Computed values

crystal & case & functional & remark & stable charge with the Fermi level at the VBM of amorphous Hf0.5Zr0.5O2 [e] & stable charge with the Fermi level at the CBM of amorphous Hf0.5Zr0.5O2 [e] \\
\hline
O interstitial near the amorphous Hf₀.₅Zr₀.₅O₂/amorphous SiO₂ interface & 5.8 Å deep in the amorphous Hf₀.₅Zr₀.₅O₂ measured from interface #2, number of bonds: 2 to O for charge +2 e, 1 to Hf and 2 to Zr for charge -2 e & HISS & one site in one model; shallow levels aren't counted; the defect moves or rebonds away from this site; its depth differs with its charge & 2 & -2 \\